1. HfO2 with the monoclinic P21/c structure, Sr acceptors on 3.12% of the cation sublattice, O-site vacancies (1.56%) providing charge compensation, in-plane lattice fixed to the polar phase's (001) plane at -2% biaxial strain, most stable orientation of this phase, one Hf31SrO63 special quasirandom structure: r2SCAN+rVV10 effective CN of Sr 5.5, average bond length of Sr 2.378 Å, effective CN of Hf 6.6, average bond length of Hf 2.105 Å, effective CN of O 3.3, average bond length of O 2.107 Å
2. vacancy-compensated Sr-doped ZrO2 in the antipolar Pbca structure, 3.12% Sr on cation sites, 1.56% V_O on O sites, in-plane lattice fixed to the polar phase's (001) plane at -3% biaxial strain, most stable orientation of this phase, one Zr31SrO63 special quasirandom structure: r2SCAN+rVV10 effective CN of Sr 6.2, average bond length of Sr 2.448 Å, effective CN of Zr 6.7, average bond length of Zr 2.139 Å, effective CN of O 3.4, average bond length of O 2.138 Å
3. ZrO2 with the monoclinic P21/c structure, Sr acceptors on 6.25% of the cation sublattice, O-site vacancies (3.12%) providing charge compensation, in-plane lattice fixed to the polar phase's (001) plane at 0% biaxial strain, most stable orientation of this phase, one Zr30Sr2O62 special quasirandom structure: r2SCAN+rVV10 effective CN of Sr 5.7, average bond length of Sr 2.392 Å, effective CN of Zr 6.5, average bond length of Zr 2.135 Å, effective CN of O 3.3, average bond length of O 2.140 Å